{"compound": "Cu atom dissolved interstitially in amorphous Ta3N5", "system": "E_F = E_CBM − E_g/2", "method": "PBEsol on r2SCAN geometries", "remark": "not checked against measurements; a learned potential made the glass", "minimum-energy charge state q [e]": 1}
{"compound": "interstitial Ru atom in amorphous hydrogenated silicon carbonitride, a-SiCN:H, containing 21 at.% H", "system": "E_F = E_CBM − E_g/2", "method": "HSE06 on r2SCAN geometries", "remark": "not checked against measurements; the glass is a bond-switching model; the guest binds to a flaw of the glass in some cells", "minimum-energy charge state q [e]": 0.00}
{"compound": "Ga atom dissolved interstitially in amorphous InGaZnO4", "system": "E_F = E_CBM − E_g/2", "method": "HSE06 on r2SCAN geometries", "remark": "not checked against measurements; a learned potential made the glass", "minimum-energy charge state q [e]": 3}
{"compound": "single In interstitial in H-free a-SiOC containing 9% C", "system": "E_F = E_CBM − E_g/2", "method": "r2SCAN meta-GGA", "remark": "not checked against measurements; the glass is a bond-switching model", "minimum-energy charge state q [e]": 1}